DFT results

When one W atom on free-standing pristine monolayer GaSe is calculated with HSE06+rVV10 on r2SCAN+rVV10 geometries (remark: the same calculation in r2SCAN+rVV10 missed its lab check), the binding energy at the global-minimum site with respect to the free atom, positive if bound is 4.35 eV.

When the Ta_Cu-B_i pair in Cu (Fm-3m) (cell with 108 lattice sites, defect–defect distance 2.44 Å, 3 bridging host atoms, B 6-fold coordinated to Cu) is calculated with RPBE on rescaled r2SCAN geometries (remark: not checked against measurements; the lone B has another site of nearly the same energy), the binding energy of the complex (positive if association is favoured) is 0.400 eV.

We ran RPBE on rev-vdW-DF2 geometries on one Cr atom on free-standing monolayer 1H-TaS2 with O in place of one S of the upper face (remark: the same calculation in r2SCAN+rVV10 missed its lab check) and found that its binding energy at the global-minimum site with respect to the free atom, positive if bound is 2.97 eV, its energy at the penetration transition state, referenced to the free atom is -0.22 eV, its relative energy of the deepest site (zero: adatom on pristine sheet) is -0.09 eV and its transition-state energy for passing through the sheet, relative to an adatom on the pristine sheet is 2.67 eV.

When one rhodium atom on free-standing monolayer 1H-TaS2 with oxygen in place of one sulfur of the upper face is calculated with r2SCAN+rVV10 on rev-vdW-DF2 geometries (remark: this method missed its lab check; noisy, as this method makes the sheet falsely magnetic), the binding energy at the global-minimum site with respect to the free atom, positive if bound is 5.14 eV, the energy at the penetration transition state, referenced to the free atom is -1.68 eV, the relative energy of the deepest site (zero: adatom on pristine sheet) is -1.17 eV and the transition-state energy for passing through the sheet, relative to an adatom on the pristine sheet is 2.29 eV.

We ran rev-vdW-DF2 on single Pd atom on freestanding 1H-TaS2 monolayer with an S divacancy formed by removing the top and bottom S atoms of one column (remark: the same calculation in r2SCAN+rVV10 missed its lab check) and found that its binding energy at the global-minimum site with respect to the free atom, positive if bound is 4.78 eV, its energy at the penetration transition state, referenced to the free atom is -3.53 eV, its energy of the Pd atom at its global minimum site, bulk Pd as reference is -0.76 eV, its energy of the penetration transition state referenced to bulk Pd is 0.49 eV, its relative energy of the deepest site (zero: adatom on pristine sheet) is -1.65 eV and its transition-state energy for passing through the sheet, relative to an adatom on the pristine sheet is -0.40 eV.

We ran r2SCAN+rVV10 on Cr adatom on free-standing graphene with a 21.8° tilt grain boundary of pentagon-heptagon pairs (remark: this method missed its lab check) and found that its binding energy at the global-minimum site with respect to the free atom, positive if bound is 0.74 eV, its energy at the penetration transition state, referenced to the free atom is 4.62 eV, its energy of the Cr atom at its global minimum site, bulk Cr as reference is 3.01 eV, its energy of the penetration transition state referenced to bulk Cr is 8.37 eV, its relative energy of the deepest site (zero: adatom on pristine sheet) is -0.32 eV and its transition-state energy for passing through the sheet, relative to an adatom on the pristine sheet is 5.04 eV.

We ran r2SCAN+rVV10 on one Nb atom on free-standing monolayer 1H-MoS2 with two S vacancies, one in each face and as close as they can be (remark: this method missed its lab check) and found that its binding energy at the global-minimum site with respect to the free atom, positive if bound is 5.45 eV, its energy at the penetration transition state, referenced to the free atom is -1.87 eV, its energy of the Nb atom at its global minimum site, bulk Nb as reference is 1.31 eV, its energy of the penetration transition state referenced to bulk Nb is 4.89 eV, its relative energy of the deepest site (zero: adatom on pristine sheet) is -2.79 eV and its transition-state energy for passing through the sheet, relative to an adatom on the pristine sheet is 0.79 eV.

When single Al adatom on a free-standing pristine InSe monolayer is calculated with HSE06+rVV10 on r2SCAN+rVV10 geometries (remark: the same calculation in r2SCAN+rVV10 missed its lab check; may not be converged), the binding energy at the global-minimum site with respect to the free atom, positive if bound is 1.14 eV and the energy at the penetration transition state, referenced to the free atom is -0.46 eV.

When single Al atom on freestanding 1H-TaS2 monolayer with an S divacancy formed by removing the top and bottom S atoms of one column is calculated with rev-vdW-DF2 (remark: the same calculation in r2SCAN+rVV10 missed its lab check), the binding energy at the global-minimum site with respect to the free atom, positive if bound is 3.71 eV, the energy at the penetration transition state, referenced to the free atom is -1.72 eV, the energy of the Al atom at its global minimum site, bulk Al as reference is -0.37 eV, the energy of the penetration transition state referenced to bulk Al is 1.62 eV, the relative energy of the deepest site (zero: adatom on pristine sheet) is -0.28 eV and the transition-state energy for passing through the sheet, relative to an adatom on the pristine sheet is 1.71 eV.

When one Sr adatom on unsupported graphene with a hexagonal hexavacancy, one whole carbon ring taken out is calculated with RPBE on r2SCAN+rVV10 geometries (remark: the same calculation in r2SCAN+rVV10 missed its lab check), the binding energy at the global-minimum site with respect to the free atom, positive if bound is 6.12 eV and the relative energy of the deepest site (zero: adatom on pristine sheet) is -5.76 eV.

We ran rev-vdW-DF2 on r2SCAN+rVV10 geometries on one Zn atom on free-standing monolayer h-BN with a four-atom hole (one N and its three neighbours) whose 6 rim atoms each carry one H (remark: the same calculation in r2SCAN+rVV10 missed its lab check) and found that its binding energy at the global-minimum site with respect to the free atom, positive if bound is 0.16 eV, its energy at the penetration transition state, referenced to the free atom is 1.52 eV, its relative energy of the deepest site (zero: adatom on pristine sheet) is -0.04 eV and its transition-state energy for passing through the sheet, relative to an adatom on the pristine sheet is 1.64 eV.

We ran HSE06+rVV10 on r2SCAN+rVV10 geometries on one Sn atom on free-standing pristine monolayer 1T-SnS2 (remark: the same calculation in r2SCAN+rVV10 missed its lab check; may not be converged) and found that its binding energy at the global-minimum site with respect to the free atom, positive if bound is 2.28 eV.

When Ta adatom on free-standing single-layer 1H-MoS2 with a 21.8° tilt boundary of 5- and 7-fold rings containing S-S bonds is calculated with r2SCAN+rVV10 (remark: this method missed its lab check), the binding energy at the global-minimum site with respect to the free atom, positive if bound is 9.96 eV, the energy of the Ta atom at its global minimum site, bulk Ta as reference is -1.65 eV and the relative energy of the deepest site (zero: adatom on pristine sheet) is -6.84 eV.

We ran r2SCAN+rVV10 on Ag adatom on free-standing 1L 1H-MoSe2 with a V_Mo + 3V_Se defect complex of adjacent sites, cut from the upper face (remark: this method missed its lab check) and found that its binding energy at the global-minimum site with respect to the free atom, positive if bound is 2.77 eV, its energy at the penetration transition state, referenced to the free atom is -2.50 eV, its energy of the Ag atom at its global minimum site, bulk Ag as reference is 0.40 eV, its energy of the penetration transition state referenced to bulk Ag is 0.67 eV, its relative energy of the deepest site (zero: adatom on pristine sheet) is -1.92 eV and its transition-state energy for passing through the sheet, relative to an adatom on the pristine sheet is -1.65 eV.

We ran RPBE on r2SCAN+rVV10 geometries on Ni on free-standing pristine 1L h-BN under +6% biaxial strain (tensile) (remark: the same calculation in r2SCAN+rVV10 missed its lab check) and found that its binding energy at the global-minimum site with respect to the free atom, positive if bound is 0.88 eV and its energy at the penetration transition state, referenced to the free atom is 1.69 eV.

We ran r2SCAN+rVV10 on one Pt atom on free-standing monolayer h-BN with a single B vacancy, at 6% biaxial tension (remark: this method missed its lab check) and found that its binding energy at the global-minimum site with respect to the free atom, positive if bound is 7.58 eV, its energy at the penetration transition state, referenced to the free atom is -7.19 eV, its energy of the Pt atom at its global minimum site, bulk Pt as reference is -1.47 eV, its energy of the penetration transition state referenced to bulk Pt is -1.08 eV, its relative energy of the deepest site (zero: adatom on pristine sheet) is -5.39 eV and its transition-state energy for passing through the sheet, relative to an adatom on the pristine sheet is -5.00 eV.